Computed values

| crystal | case | theory | Al-site substitutional solution enthalpy of In [eV] | E_sol(In_Al) at the solubility limit [eV] | volume change per In atom substituting for Al [Å3] |
|---|---|---|---|---|---|
| α-Ti3AlC2 | isolated In impurity | DFT-r2SCAN | -0.77 | 0.04 | 4.1 |